First-principles data

crystal  symmetry  case  method  remark  result
(0001)-oriented wurtzite Al0.86B0.14N between short-circuited nitrogen-terminated TiN(111) electrodes  -  t = 8 cation layers, cation-ordered alloy (minority species in zigzag chains), TiN (B1) strained to lattice-match the film, monodomain state  RPBE on r2SCAN+rVV10 geometries  the same calculation in r2SCAN+rVV10 missed its lab check; an electrode reconstructed; an interface reacted; includes any change in the interface's bonding  change in electron barrier height on polarisation reversal (pointing away from the electrode minus towards it) 0.06 eV
gas-phase reaction HfCl4 + B(OH)(OSiH3)2 → Hf(OB(OSiH3)2)Cl3 + HCl  -  second reactant: a molecular model of boron's hydroxyl; surface modeled: silica  CCSD(T)//ωB97X-D3(BJ)  not checked against measurements; the new group bends back onto the metal, which a surface may not allow  298 K reaction enthalpy -8.7 kJ/mol
unimolecular gas-phase decomposition of B(NCO)3 to B(NCO)2 + NCO  -  -  CCSD(T)//ωB97X-D3(BJ)  not checked against measurements  energy required to break the bond at T = 0 K 5.67 eV
uncovered (111) face of copper  -  N atom (bonded to 2 H and Si, and to Cu of the surface) of intact adsorbed SiMe3(NH2), coverage 1.14 × 10¹⁴ cm⁻²  r2SCAN ΔSCF on r2SCAN+rVV10 geometries  its lab check passed, but had no case like this  N 1s BE (vs. EF, one-point calibration to experiment) 398.91 eV
TiN  #225  C adatom on the (100) surface, vicinal (501), unreconstructed, [010] step direction, terrace width 10.5 Å, C in the middle of the terrace (1 N + 1 Ti of the terrace), 8.4 Å of step per C  RPBE on rescaled PBEsol geometries  not checked against measurements; a single point with large forces left, so relaxing it would change the energy; the surface rearranges with the guest at the step, so a lower structure may exist  energy relative to the most stable terrace site 0.00 eV
acid-hydrolysis transition state for the Sc-N bond of ScF2(H2O)-NHSc(OH)2(H2O) (ScN cluster) with H3O⁺ in water  -  3 further explicit waters, etchant at 1 mol/L, hydrolysis; at this point: Sc-N breaks and H transfer  B3LYP-D4/C-PCM  -  distance between the central Sc and the leaving N 2.910 angstrom; magnitude of the imaginary vibrational frequency 168 1/cm
an O vacancy with added NH near the interface of amorphous La2O3 on amorphous SiO2  -  0.5 Å into the amorphous La2O3 from interface 1  hybrid DFT (HSE06)  one site in one model; a nearby site is lower; a lower state of another sort isn't counted; a lower structure may be missing; the passivant doesn't stay bonded at the defect; its depth differs with its charge; not checked against measurements  NH binding energy (positive = bound) vs. the free radical, charge state +2 before and after 5.83 eV
Sc-substituted InP (F-43m, 3.12% Sc occupancy on the In site, 6.1×10²⁰ cm⁻³)  -  ordered neutral dopants, r2SCAN+rVV10 lattice parameters of the pristine host, spin-orbit coupling neglected  HSE06 on r2SCAN geometries  not checked against measurements  ΔE_VBM (doped minus undoped, host cores aligned) -0.069 eV; spectral weight retained by the valence band edge 96 %; Sc character at the top of the valence band 2.2 %; change in CBM energy due to doping, with the host atom cores as reference 0.063 eV; remaining spectral weight at the bottom of the conduction band 96 %; Sc contribution to the conduction band minimum 0.2 %
zinc blende AlN with C on 2.08% of the anion sites and O on 2.08% of the anion sites  -  no applied stress or strain, modeled with an Al48CN46O cell  r2SCAN+rVV10  -  effective coordination number around O 4.0; average first-shell bond length of O 1.953 angstrom
Ge  #227  Ge-site S at a perfect (undissociated) screw dislocation, Burgers vector 1/2⟨110⟩, line along ⟨110⟩, core structure: glide set, reconstructed with a double period, one defect per 16.1 Å of line  DFT (r2SCAN)  -  nearest-neighbour distance of S in the bulk, charge state +1 2.54 angstrom; Löwdin charge of S in the bulk, charge state +1 -0.09 e; Hirshfeld moment on the S atom in the bulk crystal (q = +1) 0.06 μ_B
InGaZnO4  #10  hafnium–zinc defect pair (Hf_In–Zn_Ga), Ga and Zn ordered in rows, charge +1, spin 1/2, on the In site with 6 O at a mean 2.19 Å, about Cs symmetry, nucleus: O with 3 Zn at 1.97 to 1.98 Å and 1 Ga at 1.99 Å, 2.65 Å from the atom with the most spin  hybrid DFT (HSE06)  -  ¹⁷O Fermi contact term -8.16 MHz; ¹⁷O anisotropic HFCC A_aniso (A∥ = A_iso + 2A_aniso) -10.7 MHz; e²qQ/h for ¹⁷O -1.46 MHz; asymmetry of the EFG tensor 0.71; N↑ − N↓ in the atom's Voronoi cell 0.059 electrons; s contribution to the site's PAW-sphere spin magnetisation 0.002 electrons
a shorted capacitor of polar (Pca21) Hf0.5Zr0.5O2 (001) between Ti-ended TiN(111) electrodes  -  8 cation planes thick, ordered alloy, rock-salt TiN strained to fit the film, abrupt single-domain model, polarization counted from cubic fluorite, with Pt in place of the metal of the electrode's first plane at its top interface, at the bottom electrode  r2SCAN+rVV10  this method missed its lab check; an electrode reconstructed; includes any change in the interface's bonding  change in electron barrier height on polarisation reversal (pointing away from the electrode minus towards it) 0.57 eV; effective electrode screening length (λ_eff) 0.052 angstrom
Si0.5Ge0.5(100) with all dimers as OH–Si–Ge–H, alternating in orientation along the row  -  surface Si atom (bonded to Si and 2 Ge, and to O of the adsorbate; 1.5 Å below the adsorbate-free surface's top heavy atom) beside reacted AlMe2(OiPr) (turned into C5H14AlO2 (with OH from the slab, on Si)), coverage 0.82 × 10¹⁴ cm⁻²  r2SCAN on r2SCAN+rVV10 geometries  one random arrangement of the alloy; other products may be lower  ground-state Bader charge of Si 0.90 e; Bader charge of Si with the core hole (hole charge included) 0.11 e
the reaction Co(CO)3(NO)* → Co(CO)2(NO)* + CO* on Si-terminated CoSi2(111) precovered with 2.7 N(CH3)2 per nm²  -  1.12 nm² cell  rev-vdW-DF2  this method missed its lab check on clean surfaces' barriers; DFT didn't follow the whole path  transition-state energy relative to the adsorbed reactant 0.51 eV
Os  #194  pure shear stress on the (0001) plane in the [1-100] direction  DFT (r2SCAN)  -  lowest phonon frequency at 12.2% shear strain (small-supercell wavevectors, translational modes excluded, negative if imaginary) 2.27 THz
β-Ga2O3  -  calcium–zinc defect pair (Ca_Ga–Zn_Ga), charge -1, spin 1/2, on the Ga site with 4 O at a mean 1.84 Å and the Ga site with 6 O at a mean 2.00 Å, about C1 symmetry, nucleus: O with 1 Ga at 1.86 Å, 1 Zn at 1.97 Å and 1 Ca at 2.24 Å, with the most spin  hybrid DFT (HSE06)  -  p-orbital spin population in the atom's PAW sphere 0.655 electrons
uncovered (110) face of molybdenum  -  Hf atom (bonded to O, H and 11 C, and to Mo of the surface) of intact adsorbed Hf(MeCp)2Me(OMe), coverage 0.65 × 10¹⁴ cm⁻²  RPBE ΔSCF on r2SCAN+rVV10 geometries  its lab check passed, but had no case like this; partly dissociated, with a bond stretched by over 18%; its calibration, in a metal, may not carry over; at best metastable, as a reacted form is lower; less sure for a transition metal in a compound  Hf 4f7/2 BE (vs. EF, one-point calibration to experiment) 16.20 eV
a-InGaZnO (In:Ga:Zn = 5:1:6)  -  Zn atom (bonded to 4 O; 3.20 Å from the defect) at an O vacancy holding two H (charge +2; as one H on metal and a hydroxyl; the missing O was bonded to 4 Zn; nearest metals Zn at 1.9 Å, Zn at 1.9 Å, Zn at 2.0 Å, Zn at 2.0 Å and Ga at 3.6 Å)  DFT (r2SCAN)  such values missed their lab check; a learned potential made the glass; the sign means little, as η is near 1  ⁶⁷Zn quadrupole coupling constant (C_Q) 11.2 MHz; asymmetry ηQ of the quadrupole coupling tensor 0.94
Ti-substituted Zn0.67Mg0.33O in the rocksalt structure (cation-site occupancy: 4.17% Ti, 4.17% compensating vacancies)  -  fully relaxed Zn28Mg16Ti2O48 supercell, one special quasi-random structure  r2SCAN+rVV10  this method missed its lab check  ΔE vs. wurtzite (B4) -37.4 meV per formula unit
orthorhombic Hf0.5Zr0.5O2 between W(001) electrodes with 6.0 more O per nm²  -  Zr atom (bonded to 6 O at 2.04 to 2.25 Å; 3.4 Å from the defect's centre; 3.1 Å into the orthorhombic Hf0.5Zr0.5O2 from the electrode's outer plane that the polarization points towards) at C on O's site (in the electrode's outer plane that the polarization points towards) in a stack  PBEsol ΔSCF on r2SCAN geometries  atoms' shifts narrowly missed their lab check; one small model of the interface; the stack has a lower, rebuilt form; atoms move off their sites; without the defect, a final state screened by an electron from the metal, up to 1 eV under the poorly screened one; a final state screened by an electron from the metal, up to 1 eV under the poorly screened one  XPS binding-energy shift of Zr 3d from the same atom's defect-free value 0.10 eV; Zr 3d binding-energy shift excluding final-state screening, vs. the same atom with no defect 0.41 eV; core-hole screening contribution to the Zr 3d shift with respect to the same atom in the absence of the defect -0.31 eV
monoclinic HfO2  -  calcium dopant on a hafnium site, charge -1, spin 1/2, about C1 symmetry, nucleus: O with 2 Hf at 1.96 to 2.04 Å and 1 Ca at 2.20 Å, 2.93 Å from the atom with the most spin  hybrid DFT (HSE06)  this charge is never the stable one  ¹⁷O Fermi contact term -3.66 MHz; ¹⁷O anisotropic HFCC A_aniso (A∥ = A_iso + 2A_aniso) -2.99 MHz; e²qQ/h for ¹⁷O 1.63 MHz; asymmetry of the EFG tensor 0.34; N↑ − N↓ in the atom's Voronoi cell 0.016 electrons; s contribution to the site's PAW-sphere spin magnetisation 0.001 electrons
amorphous In-Zn mixed oxide with a molar In-to-Zn ratio of 1:2  -  Zn atom (bonded to 4 O; 2.24 Å from the defect) at interstitial H (charge -1; as a hydroxyl; nearest metals Zn at 2.2 Å, Zn at 2.2 Å, Zn at 2.6 Å, In at 2.7 Å and In at 2.9 Å)  LAK on r2SCAN geometries  such values missed their lab check; a learned potential made the glass; it may ionize in a larger cell; metals trap two of the electrons, and in HSE06 such forms are almost never as stable as charge +1  ⁶⁷Zn quadrupole coupling constant (C_Q) 22.3 MHz
bare W(110)  -  reaction Co(C5H5)(CO)* → Co(C5H5)* + CO* (further dissociation; following CoCp(CO)2 → Co(C5H5)(CO)* + CO*; the grafted Co is bonded to four W of the surface), 1.13 nm² cell  transition-state theory on r2SCAN+rVV10  not checked against measurements  log10[k(100 °C)/s⁻¹] 7.3; log10[k(200 °C)/s⁻¹] 8.5; log10[k(300 °C)/s⁻¹] 9.4; log10[k(400 °C)/s⁻¹] 10.0
H-terminated Si(111) with 7.8 H per nm² replaced by Cl  -  one impact of a neutral 50 eV Ar atom, θi = 0°, b = 1.72 Å from Cl at +2.1 Å and 1.72 Å from Si at 0 Å relative to the top, T_slab = 0 K, depth positive below the host's top atom and negative above  r2SCAN molecular dynamics  the slab is thin for this impact; one trajectory, not a mean  instantaneous depth of the bombarding particle 0.8 fs into the trajectory -5.33 angstrom; instantaneous depth of the bombarding particle 5 fs into the trajectory -4.68 angstrom; instantaneous depth of the bombarding particle 9.2 fs into the trajectory -4.03 angstrom; instantaneous depth of the bombarding particle 13.5 fs into the trajectory -3.39 angstrom; instantaneous depth of the bombarding particle 17.9 fs into the trajectory -2.74 angstrom; instantaneous depth of the bombarding particle 22.5 fs into the trajectory -2.10 angstrom